DFT results

With HSE06 hybrid DFT, we obtain for CaCrIrGe2 in I-4m2 a density of states within about 0.2 eV of the Fermi energy of 0.241 states/eV per atom, a spin polarisation in the vicinity of the Fermi level of -7.74 % and a maximum spin magnetic moment on a single atom of 3.302 Bohr magnetons.
Calculations on Hf2CoCu3Al2 in P3m1 ([11-20] axis strained by +1.6%, remaining dimensions unchanged) with r2SCAN meta-GGA yield a density of states within about 0.2 eV of the Fermi energy of 0.488 states/eV per atom, a strain energy of 3.131 meV per atom and an axial stress under uniaxial loading (tensile positive) of 4.123 GPa.
With WC, we obtain for Cu3Au-type TiIr3 a density of states within about 0.2 eV of the Fermi energy of 0.690 states/eV per atom and an average vF of 4.811 10⁵ m/s.
Calculations on Ni3Cu5 in P4mm (+1% [110] uniaxial strain) with DFT (PBEsol) yield a density of states within about 0.2 eV of the Fermi energy of 0.948 states/eV per atom, a strain energy of 0.590 meV per atom and an axial stress under uniaxial loading (tensile positive) of 1.769 GPa.
With rev-vdW-DF2, we obtain for WSn2S6 in C2/m a density of states within about 0.2 eV of the Fermi energy of 0.527 states/eV per atom.
Calculations on Ti4CuAl in P4/mmm with DFT-LDA yield a density of states within about 0.2 eV of the Fermi energy of 0.914 states/eV per atom.
With r2SCAN meta-GGA, we obtain for RhCu5 in C2/m a density of states within about 0.2 eV of the Fermi energy of 0.443 states/eV per atom.
With r2SCAN meta-GGA, we obtain for VSnPtTe6 in Cm a density of states within about 0.2 eV of the Fermi energy of 0.398 states/eV per atom, a spin polarisation in the vicinity of the Fermi level of 20.15 % and a maximum spin magnetic moment on a single atom of 1.926 Bohr magnetons.
With r2SCAN meta-GGA, we obtain for Sc3HfCo4 in Pmmm ((001) in-plane biaxial strain of +1.5%) a density of states within about 0.2 eV of the Fermi energy of 0.347 states/eV per atom, a spin polarisation in the vicinity of the Fermi level of 40.85 % and a maximum spin magnetic moment on a single atom of 1.069 Bohr magnetons.
With WC, we obtain for NbCo2Fe in P4/mmm (remark: not the ground state) a density of states within about 0.2 eV of the Fermi energy of 0.863 states/eV per atom, an average vF of 3.173 10⁵ m/s, a spin polarisation in the vicinity of the Fermi level of -23.20 % and a maximum spin magnetic moment on a single atom of 2.684 Bohr magnetons.
Calculations on BaMgAu in P-62m (-1.5% [11-20] uniaxial strain) with r2SCAN meta-GGA (remark: doubtful: the cells may differ in a second way, such as a distortion that only some of them made, so their differences needn't come from the stated change) yield a density of states within about 0.2 eV of the Fermi energy of 0.690 states/eV per atom.
Calculations on Ta4Mo3 in I4/mmm (-1% [100] uniaxial strain) with revTPSS yield a density of states within about 0.2 eV of the Fermi energy of 0.806 states/eV per atom, a strain energy of 1.194 meV per atom and an axial stress under uniaxial loading (tensile positive) of -2.426 GPa.
With HSE06 hybrid DFT, we obtain for Ga3AlN2As2 in P3m1 a density of states within about 0.2 eV of the Fermi energy of 0.060 states/eV per atom.
With DFT (PBEsol), we obtain for Ir3Co5 in Pmm2 (remark: doubtful) a density of states within about 0.2 eV of the Fermi energy of 1.218 states/eV per atom.
Calculations on Fe2Al2Si in P-3m1 with mBEEF yield a density of states within about 0.2 eV of the Fermi energy of 0.780 states/eV per atom.
Calculations on Ag2Au6GeSb in C2 (in the unit cell of Ag2Au6InSb) with DFT (PBEsol) yield a density of states within about 0.2 eV of the Fermi energy of 0.258 states/eV per atom.